First-principles data

r²SCAN gives Ti₃VCrMnC (space group F4̄3m, no. 216) a net magnetization of 0.36 μB per atom.
r²SCAN predicts that Tb₃V (space group P4/mmm, no. 123) (remark: 4f moments left out) has a net magnetization of 0.00 μB per atom.